orthorhombic Hf3Co2Ni2Si5 (Pmm2), V(Hf) (q = 0) (site 2 of 2), relative to the pure elements, supercell of 24 atoms
functional: HSE
remark: doubtful: it includes the strain energy of another functional's geometry
formation energy: 1.83 eV

monoclinic InAl7P3As5 (Cm), V(As) (q = 0) (site 3 of 5), relative to the pure elements, supercell of 48 atoms
functional: PET-OMat-S (machine-learned potential)
formation energy: 3.75 eV

orthorhombic Mg3ZnSn2O8 (Imm2), V(O) (q = 0) (next to 1 Mg, 2 Sn and 1 Zn), relative to the pure elements, supercell of 28 atoms
functional: r²SCAN
formation energy: 4.83 eV

orthorhombic La2Ru2Al (Immm), V(Al) (q = 0), relative to the pure elements, supercell of 35 atoms
functional: PET-OMAD-S (machine-learned potential)
formation energy: 2.19 eV

tetragonal InGa2AlAs4 (I-42m), Li(i) (q = 0), relative to the pure elements, supercell of 32 atoms
functional: MS0
remark: doubtful: it includes the strain energy of another functional's geometry
formation energy: 0.34 eV

Ta3MoVSe10 (R3m), neutral Se vacancy (site 2 of 10), 45-atom cell, from the pure elements
functional: SevenNet-0 (machine-learned potential)
remark: doubtful: it includes the strain energy of another functional's geometry
formation energy: 0.99 eV

monoclinic Mg2YCu9 (C2/m), V(Mg) (q = 0), relative to the pure elements, supercell of 36 atoms
functional: r2SCAN+SOC
remark: doubtful: it includes the strain energy of another functional's geometry
formation energy: 1.89 eV

monoclinic PbCd5S2Se4 (Cm), V(Cd) (q = 0) (site 2 of 5), relative to the pure elements, supercell of 36 atoms
functional: GGA-PBEsol
formation energy: 1.82 eV